compound  symmetry  system  method  remark  result
niobium metal  -  Ru_Nb-V_Nb associate, at the global minimum of its migration energy profile  PBEsol  this method missed its lab check  trace of the relaxation volume tensor -12.8 Å³
gallium(III) nitride  -  Ge_Ga-Mn_Ga associate, lowest formation energy configuration for each q  DD-r2SCAN  the pair may not be bound; not checked against measurements  Ω_rel for q = +2 with E_F at the valence-band maximum -0.1 Å³; relaxation volume for q = +2, E_F at the CBM 11.9 Å³; strain derivative of the defect formation energy, dE_f/dε, for biaxial tension in the (001) plane, q = +2, E_F at the VBM -95 meV/%; rate of change of the formation energy with uniaxial-stress tensile strain along [100], q = +2, Fermi energy at the valence band edge, lowest value over orientations -70 meV/%; upper limit over orientations of the formation energy vs. tensile strain slope, uniaxial stress along [100], charge +2, Fermi energy at the valence band edge 3 meV/%
Ag (silver)  -  substitutional Be  RPBE  the same calculation in PBEsol missed its lab check  trace of the relaxation volume tensor -9.0 Å³; strain derivative of the formation energy under tensile biaxial strain in the (111) plane 48 meV/%; strain derivative of the defect formation energy under uniaxial tension along [100] 7 meV/%
hafnium dioxide  #29  C_O-Ta_Hf associate, lowest formation energy configuration for each q  DD-r2SCAN  not checked against measurements  Ω_rel for q = -3 with E_F at the valence-band maximum 10.7 Å³; relaxation volume for q = -3, E_F at the CBM 5.2 Å³; strain derivative of the defect formation energy, dE_f/dε, for biaxial tension in the (001) plane, q = -3, E_F at the VBM -128 meV/%; dE_f/dε (uniaxial stress ∥ [100], tensile ε > 0, q = -3, E_F = E_VBM) -8 meV/%
zirconium mononitride  #225  Br interstitial migration, between jumps Br replaces a lattice N and forces it out, taken at the rate-limiting saddle for 3D migration, where Br adjoins 4 N and 4 Zr and host N lies off the regular sites  r²SCAN  rough, from a coarse k-mesh  trace of the relaxation volume tensor 33.4 Å³
magnesia  -  He_i, at the global minimum of its migration energy profile  PBEsol  not checked against measurements  defect relaxation volume for q = 0 6.7 Å³
zinc(II) oxide  -  Sn_Zn-H_i associate, lowest formation energy configuration for each q  r²SCAN  not checked against measurements  Ω_rel for q = +1 with E_F at the valence-band maximum 15.0 Å³; relaxation volume for q = +1, E_F at the CBM 16.6 Å³; strain derivative of the defect formation energy, dE_f/dε, for biaxial tension in the (001) plane, q = +1, E_F at the VBM -176 meV/%; rate of change of the formation energy with uniaxial-stress tensile strain along [100], q = +1, Fermi energy at the valence band edge, lowest value over orientations -61 meV/%; upper limit over orientations of the formation energy vs. tensile strain slope, uniaxial stress along [100], charge +1, Fermi energy at the valence band edge -17 meV/%
zircon (ZrSiO4)  -  F_O-V_Si associate, lowest formation energy configuration for each q  r²SCAN  not checked against measurements  defect relaxation volume for q = 0 2.7 Å³
cubic yttrium(III) oxide  -  vanadium substitutional on Y, lowest formation energy configuration for each q  HSE06  not checked against measurements  Ω_rel for q = -1 with E_F at the valence-band maximum -4.7 Å³; relaxation volume for q = -1, E_F at the CBM -9.4 Å³
4H-carborundum  #186  Cl_C-Mg_Si associate, lowest formation energy configuration for each q  r²SCAN  not checked against measurements  defect relaxation volume for q = 0 17.0 Å³; slope of the defect formation energy versus biaxial strain in the (001) plane (tensile positive) for charge state 0 -437 meV/%; dE_f/dε for uniaxial stress ∥ [100] (ε > 0 in tension, q = 0, min. over orientations) -223 meV/%; strain sensitivity of the defect formation energy under [100] uniaxial tensile stress, signed maximum over orientations (q = 0) -146 meV/%
alpha-aluminium oxide  #167  La_Al-V_O associate, lowest formation energy configuration for each q  DD-r2SCAN  not checked against measurements  Ω_rel for q = +1 with E_F at the valence-band maximum 13.9 Å³; relaxation volume for q = +1, E_F at the CBM 21.9 Å³
gallium(III) arsenide  -  As_Ga-Cu_Ga associate, lowest formation energy configuration for each q  r²SCAN  -  defect relaxation volume for q = 0 -1.5 Å³; slope of the defect formation energy versus biaxial strain in the (001) plane (tensile positive) for charge state 0 8 meV/%; dE_f/dε for uniaxial stress ∥ [110] (ε > 0 in tension, q = 0, min. over orientations) 3 meV/%; strain sensitivity of the defect formation energy under [110] uniaxial tensile stress, signed maximum over orientations (q = 0) 4 meV/%
gold  #225  substitutional Sn solute on the Au site at a coherent (111) twin boundary  r2SCAN (VASP)  -  relaxation volume far from the fault 5.1 Å³
aluminium nitride  -  Ti_Al-Zn_Al associate, lowest formation energy configuration for each q  HSE06  not checked against measurements  Ω_rel for q = +1 with E_F at the valence-band maximum 6.7 Å³; relaxation volume for q = +1, E_F at the CBM 13.7 Å³; strain derivative of the defect formation energy, dE_f/dε, for biaxial tension in the (001) plane, q = +1, E_F at the VBM -114 meV/%; rate of change of the formation energy with uniaxial-stress tensile strain along [100], q = +1, Fermi energy at the valence band edge, lowest value over orientations -43 meV/%; upper limit over orientations of the formation energy vs. tensile strain slope, uniaxial stress along [100], charge +1, Fermi energy at the valence band edge -39 meV/%
α-quartz SiO2  P3221  Mg on Si's site next to interstitial Cu, in its lowest form at each charge  HSE06  not checked against measurements  Ω_rel for q = -1 with E_F at the valence-band maximum 30.4 Å³; relaxation volume for q = -1, E_F at the CBM 13.6 Å³; strain derivative of the defect formation energy, dE_f/dε, for biaxial tension in the (001) plane, q = -1, E_F at the VBM -139 meV/%; rate of change of the formation energy with uniaxial-stress tensile strain along [100], q = -1, Fermi energy at the valence band edge, lowest value over orientations -97 meV/%; upper limit over orientations of the formation energy vs. tensile strain slope, uniaxial stress along [100], charge -1, Fermi energy at the valence band edge -17 meV/%
nickel  -  In_Ni-V_Ni associate, at the global minimum of its migration energy profile  PBEsol  the same calculation in RPBE missed its lab check  trace of the relaxation volume tensor 4.3 Å³
ruthenium oxide  #136  bound C–vacancy pair, with the vacancy on the Ru site,, carbon with 3 O in its first coordination shell  r²SCAN  run without spin, though r2SCAN would give the crystal moments; rough, from a coarse k-mesh  trace of the relaxation volume tensor 0.9 Å³
hafnium zirconate  #7  Al_Zr-Ta_Hf associate, ordered alloy, lowest-energy configuration for each charge state  HSE06  not checked against measurements  Ω_rel for q = -2 with E_F at the valence-band maximum 1.3 Å³; relaxation volume for q = -2, E_F at the CBM -2.2 Å³; strain derivative of the defect formation energy, dE_f/dε, for biaxial tension in the (001) plane, q = -2, E_F at the VBM -25 meV/%; dE_f/dε (uniaxial stress ∥ [100], tensile ε > 0, q = -2, E_F = E_VBM) -2 meV/%
monoclinic ZrO2  P21/c  La on Zr's site next to interstitial F, in its lowest form at each charge  DD-r2SCAN  not checked against measurements  Ω_rel for q = -2 with E_F at the valence-band maximum 18.3 Å³; relaxation volume for q = -2, E_F at the CBM 17.7 Å³; strain derivative of the defect formation energy, dE_f/dε, for biaxial tension in the (001) plane, q = -2, E_F at the VBM -237 meV/%; dE_f/dε (uniaxial stress ∥ [100], tensile ε > 0, q = -2, E_F = E_VBM) -130 meV/%
trimolybdenum silicide  #223  bound He–vacancy pair, with the vacancy on the Si site,, He with 2 Mo and 4 Si neighbors, one Mo having left its site to become an antisite on the Si sublattice  r²SCAN  rough, from a coarse k-mesh  trace of the relaxation volume tensor 2.4 Å³
hafnium orthosilicate  #141  Al_Si-B_Si associate, lowest formation energy configuration for each q  DD-r2SCAN  the pair may not be bound; not checked against measurements  Ω_rel for q = -2 with E_F at the valence-band maximum -0.7 Å³; relaxation volume for q = -2, E_F at the CBM -8.4 Å³; strain derivative of the defect formation energy, dE_f/dε, for biaxial tension in the (001) plane, q = -2, E_F at the VBM 44 meV/%; rate of change of the formation energy with uniaxial-stress tensile strain along [100], q = -2, Fermi energy at the valence band edge, lowest value over orientations 20 meV/%; upper limit over orientations of the formation energy vs. tensile strain slope, uniaxial stress along [100], charge -2, Fermi energy at the valence band edge 22 meV/%
rhombohedral lanthanum aluminum oxide  #167  N_O-V_Al associate, lowest formation energy configuration for each q  DD-r2SCAN  rough, as the host's stress is far from linear; not checked against measurements  Ω_rel for q = +1 with E_F at the valence-band maximum 5.3 Å³; relaxation volume for q = +1, E_F at the CBM 3.9 Å³
carbon  #227  Al_C-Si_C associate, lowest formation energy configuration for each q  r²SCAN  the pair may not be bound  defect relaxation volume for q = 0 18.0 Å³; slope of the defect formation energy versus biaxial strain in the (001) plane (tensile positive) for charge state 0 -905 meV/%; dE_f/dε for uniaxial stress ∥ [110] (ε > 0 in tension, q = 0, min. over orientations) -555 meV/%; strain sensitivity of the defect formation energy under [110] uniaxial tensile stress, signed maximum over orientations (q = 0) -337 meV/%
rutile stannic oxide  -  Zn_Sn-V_O associate, lowest formation energy configuration for each q  HSEsol  not checked against measurements  defect relaxation volume for q = 0 0.5 Å³; slope of the defect formation energy versus biaxial strain in the (001) plane (tensile positive) for charge state 0 -12 meV/%; dE_f/dε (uniaxial stress ∥ [100], tensile ε > 0, q = 0) -2 meV/%